DFT results

TaC/AlN (11 ML)/GaN at −2% strain with In in plane 2 of the channel was studied in PBE (remark: planes in order from the GaN), where its sheet carrier density equals 18.8 10¹²/cm², its average potential barrier height equals 2.12 eV, its smallest buckling amplitude among the nitride planes equals 0.61 Å, its depth of the confined electron gas equals 3.80 Å and its energy difference between subbands equals 1.01 eV.
the −2.4%-strained heterostructure on GaN with the barrier sequence (AlN)_10(GaN)_2, a top contact of NbC and In incorporated in channel plane 3 was studied in PBE (remark: planes in order from the GaN), where its sheet carrier density equals 16.7 10¹²/cm², its average potential barrier height equals 2.16 eV, its smallest buckling amplitude among the nitride planes equals 0.61 Å, its depth of the confined electron gas equals 6.00 Å and its energy difference between subbands equals 1.15 eV.
Within PBE, TiN on nitride planes Al·Al·Al·Al·Al·Al·Al·Ga·Ga·Ga·Ga on GaN at −1% strain, In in channel plane 3 (remark: planes in order from the GaN) is found to have a sheet carrier density of 13.5 10¹²/cm², an average potential barrier height of 1.67 eV, a smallest buckling amplitude among the nitride planes of 0.59 Å, a depth of the confined electron gas of 5.95 Å and an energy difference between subbands of 1.02 eV.
Within PBE, −1.5%-strained GaN heterostructure with four AlN and then three GaN monolayers, a top layer of NbN and indium in plane 2 of the channel (remark: planes in order from the GaN) is found to have a sheet carrier density of 7.13 10¹²/cm², an average potential barrier height of 1.44 eV, a smallest buckling amplitude among the nitride planes of 0.60 Å, a depth of the confined electron gas of 3.87 Å and an energy difference between subbands of 0.929 eV.